Computed values

clean Mo(110), surface Mo atom (bonded to 10 Mo, and to N of the adsorbate; 0.1 Å above the adsorbate-free surface's top heavy atom; one of 3 alike) beside intact adsorbed benzotriazole, 0.89 nm⁻² coverage by r2SCAN on r2SCAN+rVV10 geometries → ground-state partial charge on Mo from Bader analysis 0.23 e, Bader charge on Mo in the core-hole state, including the charge of the hole -0.21 e, difference between the highest and lowest initial-state Mo 3d5/2 shifts of like atoms 0.07 eV